When chalcopyrite CuAlSe2 in I-42d is calculated with HSE, the lattice contribution to the a-axis thermal conductivity at 300 K (HSE06 + BTE) is 5.18 W/m·K, the phononic thermal conductivity κph parallel to the crystallographic b axis at 300 K from the BTE at the HSE06 level is 5.18 W/m·K, the BTE-predicted c-direction phonon thermal conductivity κph at 300 K in HSE06 is 5.80 W/m·K, the mean free path above which phonons carry half of the heat at 300 K (Boltzmann transport, HSE06) is 134.9 nm, the average isotopically pure lattice thermal conductivity at 300 K (BTE, HSE06) is 5.43 W/m·K and the τ_4ph⁻¹/τ_tot⁻¹ for heat-carrying phonons at T = 300 K (HSE06, Boltzmann equation) is 15.0 %.

When CrH in Fm-3m (NSP calculation) is calculated with r²SCAN, the D_calc is 6.67 g/cm³.